Calculated properties

- second transition state in the aqueous cleavage of the Si-H bond of SiH(SiH3)2-H (a cluster model of silicon) by HF with acetic acid, 3 further explicit waters, etchant at 1 mol/L, its parts already together, associative path; at this point: Si-H breaks and 2 H transfers: ωB97M-V/SMD//B3LYP-D4 Wiberg bond order between the central Si and the leaving H 0.42, central Si atomic charge (IAO) 0.55 e, partial charge on the leaving hydrogen from intrinsic atomic orbital analysis -0.29 e
- second transition state in the aqueous oxidation of the Si-H bond of Si(SiH3)(SnH3)(OH)-H (a cluster model of SiGeSn) by peracetic acid, 3 further explicit waters, etchant at 1 mol/L, multistep oxidation; at this point: H-O forms, Si-H breaks, O-O breaks and H transfer: ωB97M-V/SMD//B3LYP-D4 Wiberg bond order between the central Si and the leaving H 0.67, central Si atomic charge (IAO) 0.88 e, partial charge on the leaving hydrogen from intrinsic atomic orbital analysis -0.13 e